Calculated properties

1. MgGeN<sub>2</sub> (magnesium germanium nitride) (P3m1, No. 156), (11-20) slab, 4.9-Å-thick slab: PBE+D3(BJ) (remark: doubtful: it includes the strain energy of another functional's geometry) surface energy 1.6 J/m²
2. Al<sub>2</sub>GaInO<sub>6</sub> (Cm, no. 8): MACE-MPA-0 (machine-learned potential) (remark: doubtful: the cell and its end members may not have kept one structure) energy of mixing from GaAlO3 and InAlO3 in the Cm structure -30.83 meV/atom
3. TaW<sub>3</sub>C<sub>4</sub> (Pmm2, No. 25): PBE density of states within about 0.4 eV of the Fermi level 0.338 states/eV per atom
4. Zr<sub>3</sub>N<sub>2</sub>O<sub>3</sub> (Cmc2<sub>1</sub>, No. 36), C substituting for N (4-fold site), with 25% carbon: HSE06@PBE calculated widest gap near the Fermi level 2.173 eV, net spin moment of the cell 1 μB, largest spin moment on one atom 0.216 μB